monoclinic ZrPtS4 in P2/m, #10 / TASK / theoretical E_gap 1.18 eV
rhombohedral BiAlO3 in R3c, #161, +1% biaxial strain parallel to (11-20) / PBEsol+D3(BJ) / theoretical E_gap 2.93 eV